{"formula": "ordered InP0.25As0.25Sb0.5", "sg": "R3m, no. 160", "case": "+2% equibiaxial strain in (0001)", "xc": "DFT-PBEsol", "strain energy E_s [meV/atom]": 7.279, "⟨σ_∥⟩ (tension positive) [GPa]": 1.857}
{"formula": "NbMo3As4", "sg": "Pm", "case": "+0.5% biaxial strain in the (001) plane", "xc": "PET-MAD-S 1.6 (machine-learned potential)", "strain energy E_s [meV/atom]": 0.468, "⟨σ_∥⟩ (tension positive) [GPa]": 0.893}
{"formula": "Mg2ZnO3", "sg": "Immm, no. 71", "case": "-1.6% equibiaxial strain in (010)", "xc": "PET-OMAD-S (machine-learned potential)", "strain energy E_s [meV/atom]": 5.005, "⟨σ_∥⟩ (tension positive) [GPa]": -5.441}
{"formula": "In7PAs6", "sg": "R3, no. 146", "case": "-1.5% equibiaxial strain in (11-20)", "xc": "GFN1-xTB (tight binding)", "strain energy E_s [meV/atom]": 2.799, "⟨σ_∥⟩ (tension positive) [GPa]": -1.065}
{"formula": "ordered SnS1.5Se0.5", "sg": "Imm2, no. 44", "case": "-2.4% strain applied along the [100] axis", "xc": "DFT-PBEsol", "strain energy E_s [meV/atom]": 3.749, "uniaxial tensile stress (negative in compression) [GPa]": -2.003}
{"formula": "GaBNP", "sg": "P-6m2, no. 187", "case": "+0.8% strain applied along the [11-20] axis", "xc": "revPBE+D3(BJ)", "strain energy E_s [meV/atom]": 1.066, "uniaxial tensile stress (negative in compression) [GPa]": 3.017}
{"formula": "CdHgTe2", "sg": "R3m", "case": "+3% uniaxial strain along [0001]", "xc": "PET-OMat-S (machine-learned potential)", "strain energy E_s [meV/atom]": 4.925, "uniaxial tensile stress (negative in compression) [GPa]": 1.460}
{"formula": "ordered LaRu3Si0.5Ge1.5", "sg": "P-6m2, no. 187", "case": "-2.4% equibiaxial strain in (0001)", "xc": "DFT-PBE", "remark": "doubtful", "strain energy E_s [meV/atom]": 16.67}
{"formula": "MoWS2Te2", "sg": "P-6m2", "case": "-1.5% biaxial strain in the (0001) plane", "xc": "PBE+D3(BJ)", "strain energy E_s [meV/atom]": 7.045, "⟨σ_∥⟩ (tension positive) [GPa]": -3.666}
{"formula": "Y2GeSnO7", "sg": "Cm, no. 8", "case": "-1.5% equibiaxial strain in (010)", "xc": "DFT-PBE", "strain energy E_s [meV/atom]": 3.390, "⟨σ_∥⟩ (tension positive) [GPa]": -2.353}
{"formula": "ordered SrHf0.5Ti0.5O3", "sg": "Amm2, no. 38", "case": "+3% equibiaxial strain in (001)", "xc": "DFT-PBEsol", "strain energy E_s [meV/atom]": 21.84, "⟨σ_∥⟩ (tension positive) [GPa]": 8.612}
{"formula": "GeSe2", "sg": "I-42d, no. 122", "case": "+4.5% strain applied along the [001] axis", "xc": "DFT-PBEsol", "strain energy E_s [meV/atom]": 1.878, "uniaxial tensile stress (negative in compression) [GPa]": 0.552}
{"formula": "MoW3S8", "sg": "R3m", "case": "-1.5% biaxial strain in the (0001) plane", "xc": "DFT (LDA)", "strain energy E_s [meV/atom]": 7.740, "⟨σ_∥⟩ (tension positive) [GPa]": -5.021}
{"formula": "wurtzite CdSe", "sg": "P63mc", "case": "+1.5% biaxial strain in the (0001) plane", "xc": "vdW-DF-C09", "strain energy E_s [meV/atom]": 3.082, "⟨σ_∥⟩ (tension positive) [GPa]": 1.112}
{"formula": "SnO2", "sg": "C2, no. 5", "case": "-1% equibiaxial strain in (001)", "xc": "PET-OMAD-S (machine-learned potential)", "strain energy E_s [meV/atom]": 0.506, "⟨σ_∥⟩ (tension positive) [GPa]": -0.290}
{"formula": "SnSi6Ge7", "sg": "R3", "case": "+1.6% biaxial strain in the (0001) plane", "xc": "PET-OMat-S (machine-learned potential)", "strain energy E_s [meV/atom]": 5.640, "⟨σ_∥⟩ (tension positive) [GPa]": 2.409}
{"formula": "Fe3Co3Ni4", "sg": "P4mm, no. 99", "case": "+2% strain applied along the [001] axis", "xc": "MEAM (force field)", "strain energy E_s [meV/atom]": 3.039, "uniaxial tensile stress (negative in compression) [GPa]": 4.315}
{"formula": "ordered Ta0.5Nb0.5As0.25P0.75", "sg": "C2, no. 5", "case": "-3% strain applied along the [010] axis", "xc": "optB86b-vdW", "strain energy E_s [meV/atom]": 10.55, "uniaxial tensile stress (negative in compression) [GPa]": -6.764}
{"formula": "27R-SiC", "case": "+0.5% equibiaxial strain in (0001)", "xc": "PET-OMat-S (machine-learned potential)", "strain energy E_s [meV/atom]": 0.942, "⟨σ_∥⟩ (tension positive) [GPa]": 2.836}
{"formula": "YB3O6", "sg": "Ibam, no. 72", "case": "+1.2% equibiaxial strain in (100)", "xc": "PET-OMat-S (machine-learned potential)", "strain energy E_s [meV/atom]": 3.249, "⟨σ_∥⟩ (tension positive) [GPa]": 4.233}
{"formula": "WO3", "sg": "Cmcm, no. 63", "case": "+0.8% equibiaxial strain in (010)", "xc": "DFT-PBE", "strain energy E_s [meV/atom]": 1.674, "⟨σ_∥⟩ (tension positive) [GPa]": 2.539}
{"formula": "RbCu4Te3", "sg": "P4/mmm, no. 123", "case": "+3% equibiaxial strain in (001)", "xc": "PET-MAD-S 1.6 (machine-learned potential)", "strain energy E_s [meV/atom]": 5.469, "⟨σ_∥⟩ (tension positive) [GPa]": 1.177}
{"formula": "ordered W0.5Mo0.5Se0.5STe0.5", "case": "atomically thin sheet, uniaxial strain ε_xx = +0.8%, x ∥ shortest lattice vector", "xc": "DFT-PBEsol", "strain energy E_s [meV/atom]": 0.667, "uniaxial stress as force per unit width (positive for tension) [N/m]": 0.948}
{"formula": "SnGeSb2Te5", "sg": "Cm", "case": "+2% biaxial strain in the (010) plane", "xc": "DFT (LDA)", "remark": "doubtful", "strain energy E_s [meV/atom]": 6.212}